Compound; Theory; Remark; Energy of the substitutional C above the most stable state of C there [eV]; Energy of the interstitial C above the most stable state of C there [eV]
C diffusion in fcc Cu along the Σ3 (111) symmetric tilt grain boundary with tilt axis [1-10]; DFT-PBEsol; the same calculation in r2SCAN missed its lab check; 1.14; 0.00